Calculated properties

| formula | symmetry | theory | calculated smallest valence-to-conduction band separation at the same k-point [eV] |
|---|---|---|---|
| trigonal LaCrSeO₆ | No. 163 | HSE06 hybrid DFT | 3.90 |